DFT results

crystal; space group; system; method; calculated VBM–CBM gap [eV]
MgZn2S3; I-4m2; -; HSE06@PBE; 3.7
Sn2Pb3S2Se3; R3m; -; r2SCAN-L; 0.2
CsBrF6; R-3m; constrained to the CsClF6 lattice; DFT-HSE06; 5.2
Hf2PdN; Cmcm; +3% uniaxial strain along [100], other dimensions held; DFT-PBEsol; 0.0
ScHfNO2; I2_12_12_1; -; DFT-PBEsol; 2.2
PtPd2Cu9; P4/mmm; uniaxially strained by -3% along [100]; DFT-PBEsol; 0.0
MgPb2Zn3Te6; Pmm2; constrained to the MgCd2Zn3Te6 lattice; DFT (LDA); 0.6
FeSnAl; I4mm; constrained to the FeGaAl lattice; DFT-PBEsol; 0.0
HfIrSi5; P4/mmm; on the lattice of HfIrGa5; DFT-r2SCAN; 0.0
ZrMo3S2Te6; P3m1; -; DFT-HSE06; 0.0
C14H10Br2; P21/c; at 1 GPa; GW (G₀W₀@PBE); 5.6
GeSi2O6; C222; biaxial ε∥ = -0.8%, (001) plane; DFT (LDA); 4.5
CrAu3; Pm-3m; biaxial ε∥ = +1%, (001) plane; DFT-HSE06; 0.0
Sr2GeO2Te2; C2/m; under 3 GPa; DFT-HSE06; 1.4
LiTiPt2; P4/mmm; -; TM; 0.0
Pt2S2SeTe; P21/m; -; LDA+SOC; 0.0